Calculated properties

According to scalar-relativistic PBE0, an isolated system of one neutral chlorine atom and one neutral vanadium atom (lowest electronic state found, relative to the separate atoms) (remark: not checked against measurements) has a pair interaction energy at an interatomic distance of 1.8 Å of -2.371 eV and a pair interaction energy at an interatomic distance of 2 Å of -3.962 eV.